First-principles data

[HSEsol] hexagonal W2MoS4Se2 (P-6m2): calculated min. direct gap = 1.480 eV
[r2SCAN] VNi2Al3 (P4/mmm): near-Fermi-level density of states (DOS, window half-width ≈ 0.4 eV) = 0.479 states/eV per atom
[MACE-MPA-0 (machine-learned potential)] tetragonal Mn4HgSeTe4 (I-4) (remark: not the ground state; without LO-TO splitting): highest phonon wavenumber at q = 0 (without LO–TO splitting) = 185 cm-1
[rVV10] Sn3SSe2Te3 (P3m1): volume = 28.7 A^3/atom
[PBEsol] tetragonal LiCd2GaTe4 (I-42m) (remark: doubtful): mean high-frequency relative permittivity = 8.099, static refractive index n(0) averaged over directions = 2.846
[r2SCAN+D3(BJ)] orthorhombic ordered SnS0.5Se1.5 (Pmn21): volume = 25.5 A^3/atom
[LDA] rhombohedral ordered Mg0.5Cd0.5O (R3m), at a pressure of 4 GPa (remark: without LO-TO splitting): highest phonon wavenumber at q = 0 (without LO–TO splitting) = 604 cm-1
[PBEsol+D3(BJ)] orthorhombic Na3SrCa2AsSb2 (Amm2): CBM effective mass = 0.25 m₀
[r2SCAN] Ag2LiAsTe4 (I-4): enthalpy of formation = -0.19 eV/atom
[r2SCAN+D3(BJ)] Fr3ScF6 (I4/m), on the lattice of Fr3LuF6: mean high-frequency relative permittivity = 2.299, static refractive index n(0) averaged over directions = 1.516, double refraction (ne − no) = 0.007
[LDA] tetragonal CaNbNO2 (P4mm): volume = 13.0 A^3/atom
[HSE06] rhombohedral V4Cr (R-3m), shear strain of +0.75% between the [11-20] and [0001] directions: near-Fermi-level density of states (DOS, window half-width ≈ 0.2 eV) = 0.916 states/eV per atom, strain energy = 0.119 meV atom⁻¹, τ_shear = 0.423 GPa
[HSE06+BSE] tetragonal MgZn2O3 (I-4m2), +1% isotropic strain within the (001) plane: refractive index at λ = 589 nm from the Bethe–Salpeter equation = 2.076
[HSE06] trigonal CrTiSi3C5 (P3m1), +1% isotropic strain within the (0001) plane: calculated electronic band gap = 0.88 eV
[rVV10] monoclinic TiW2O8 (C2/m), in the unit cell of ZrW2O8: average nearest-neighbor distance = 1.816 angstrom, average Ti-site bond length (6 nearest neighbors) = 2.000 angstrom
[WC] NbW (Fd-3m), -3% uniaxial strain along [001]: near-Fermi-level density of states (DOS, window half-width ≈ 0.2 eV) = 0.634 states/eV per atom, average Fermi velocity = 7.462 10⁵ m/s
[r2SCANh] CaMnBr5Cl (P1): largest atomic spin magnetic moment = 3.372 μ_B
[HSE06] rhombohedral indium(III) oxide (R-3): calculated min. direct gap = 2.748 eV; vs lab value: In2O3 (cubic, Ia-3): band gap = 2.8 eV (direct)
[r2SCAN] rhombohedral Ca2LaNbO6 (R3), -1% isotropic strain within the (0001) plane: static relative permittivity = 20.4; vs lab value: unstrained Ca2LaNbO6 (P21/c): static permittivity = 23 (ceramic, at microwave frequency)
[r2SCAN+D3(BJ)] monoclinic NbSO (Pm): mean bond length at the O site for 4-fold coordination = 2.223 angstrom, mean bond length at the S site for 4-fold coordination = 2.557 angstrom
[PBEsol] tetragonal RbNa2TeF (P4/mmm) (remark: without LO-TO splitting): highest phonon wavenumber at q = 0 (without LO–TO splitting) = 290 cm-1
[vdW-DF-cx] monoclinic Li2ZnBr3Cl (Cm) (remark: doubtful): orientationally averaged effective hole mass (harmonic average) = 1.820 m₀
[PBEsol] orthorhombic SrPdPt2O6 (Cmmm), (100) plane strained biaxially by +4.5%, remaining dimensions unchanged: lowest zone-center optical phonon frequency (negative if imaginary) = 100.0 cm-1
[r2SCAN] tetragonal YNiSiN (P4/nmm), in the unit cell of LaNiSiN: near-Fermi-level density of states (DOS, window half-width ≈ 0.2 eV) = 0.427 states/eV per atom
[WC] monoclinic ZnBi2F8 (C2/m): lowest zone-center optical phonon frequency (negative if imaginary) = 74.62 cm-1
[r2SCAN] tetragonal Pb3Sn2SeTe4 (I4mm), +2.4% uniaxial deformation along [100], cell otherwise fixed (remark: without LO-TO splitting): highest phonon wavenumber at q = 0 (without LO–TO splitting) = 142 cm-1
[MS-B86bl] hexagonal La2CuAgGe2 (P-6m2): near-Fermi-level density of states (DOS, window half-width ≈ 0.2 eV) = 0.352 states/eV per atom
[PET-OMAD-S (machine-learned potential)] triclinic Y2W2Se9 (P-1): volume = 24.4 A^3/atom
[r2SCAN] CsRbInBr5 (Pmmm): volume = 40.5 A^3/atom
[rVV10] monoclinic PtCl3I (C2/m), +1.2% isotropic strain within the (001) plane (remark: without LO-TO splitting): highest phonon wavenumber at q = 0 (without LO–TO splitting) = 305 cm-1
[PBEsol] monoclinic strontium gallate (P21/m): CBM effective mass = 0.32 m₀
[HSE06] Ca2ScTaO6 (P4/mmm): calculated electronic band gap = 4.50 eV